Computed values

Q: What does rVV10 give for WHfS₂Te₂ (P3m1, trigonal)?
A: The lowest optical phonon at the zone centre (negative if imaginary) is 19.11 cm⁻¹.

Q: What does WC give for TiLi₂O₃ (Cmmm, orthorhombic)?
A: The lowest optical phonon at the zone centre (negative if imaginary) is -126.0 cm⁻¹.

Task: estimate the HSE12s result for Ni₂ZrSi₂ (I4/mmm, tetragonal) (biaxially strained by -2.25% in the (110) plane, cell otherwise fixed).
Answer: computed band gap 0.0 eV

Q: What does r2SCAN meta-GGA give for PtHfZr (P4/nmm, tetragonal) (cell parameters taken from ZrTiPt) (remark: doubtful)?
A: The density of states within about 0.2 eV of the Fermi level is 0.466 states/eV per atom.

Q: What does MACE-MPA-0 (machine-learned potential) give for Sn₂LaSb (P4/mmm, tetragonal)?
A: The formation energy is -0.6 eV per atom.

Task: estimate the DFT (PBEsol) result for RuPtW (P4/nmm, tetragonal).
Answer: formation energy -0.1 eV per atom

Q: What does HSE06 hybrid DFT give for ordered SnSe₀.₅S₁.₅ (R3̄m, rhombohedral) (remark: doubtful: it includes the strain energy of another functional's geometry)?
A: The energy of mixing from SnSe2 and SnS2 in the R-3m structure is 4.823 meV/atom.

Task: estimate the r2SCAN meta-GGA result for YV2Sn2 (I4/mmm).
Answer: lowest optical phonon at the zone centre (negative if imaginary) 58.31 cm⁻¹

Q: What does DFT (PBEsol) give for ordered Cd₀.₅Zn₀.₅O (Pmn2₁, orthorhombic) (remark: without LO-TO splitting)?
A: The highest zone-center phonon frequency is 525 cm⁻¹.

Task: estimate the DFT (PBEsol) result for AlSc₃N (Cmmm, orthorhombic).
Answer: computed band gap 0.0 eV

Q: What does r2SCAN meta-GGA give for B₃N₂Sb (P4̄m2, tetragonal) (remark: without LO-TO splitting)?
A: The highest zone-center phonon frequency is 1132 cm⁻¹.

Q: What does SCAN+rVV10 give for ordered Ga₀.₈Al₀.₂P₀.₆As₀.₄ (R3m, rhombohedral)?
A: The mean electron effective mass is 0.11 electron masses.

Task: estimate the r2SCAN meta-GGA result for TlInO2 (R-3m).
Answer: density 9.396 g/cm³, mean distance to the nearest neighbour 2.381 Å, lattice constant a 3.335 Å, lattice constant c 19.34 Å and mean distance from the Tl site to its 6 nearest neighbours 2.859 Å

Q: What does DFT-LDA give for AgK₅O₂Po (P4/mmm, tetragonal)?
A: The formation energy is -1.1 eV per atom.

Task: estimate the MACE-MPA-0 (machine-learned potential) result for CuIr₂Hf (P4/mmm, tetragonal).
Answer: volume 15 Å³ per atom

Q: What does r²SCAN0 give for Si2N2O (Cmc21) (+2.25% shear strain between [001] and [100])?
A: The computed band gap is 7.6 eV.